Computed values

crystal & symmetry & case & theory & remark & energy of substitution [eV] \\
\hline
L10 VIr & P4/mmm & Mo substituting for Ir, 1 in 16 & PBEsol & - & 1.35 \\
scheelite-type ZrSiO$_4$ & - & lanthanum at the zirconium position, 1/4 substitution & MACE-MPA-0 (machine-learned potential) & - & 2.17 \\
GeCu$_2$O$_4$ & C2/c & silver at the copper position, 1/8 substitution & r²SCAN & doubtful & 1.69 \\
Sc$_4$C$_3$ & I$\bar{4}$3d & strontium at the scandium position, 1/16 substitution & SCAN & doubtful: it includes the strain energy of another functional's geometry & 3.64 \\
TiNb$_7$ & I4/mmm & hafnium at the niobium position (site 1 of 3), 1/28 substitution & HSE06 & - & 0.43 \\
Hf$_2$IrNi$_3$Si$_4$ & P$\bar{4}$m2 & cobalt at the nickel position (8-fold site), 1/12 substitution & r²SCAN & - & 0.03 \\
ZrWMo$_2$S$_8$ & P3m1 & lanthanum at the zirconium position, 1/4 substitution & PET-OMat-S (machine-learned potential) & doubtful: it includes the strain energy of another functional's geometry & 1.98 \\
ordered In$_{2.5}$Ga$_{0.5}$N$_2$As & P1 & phosphorus at the arsenic position (next to 1 Ga and 3 In), 1/4 substitution & r²SCAN & - & -0.30 \\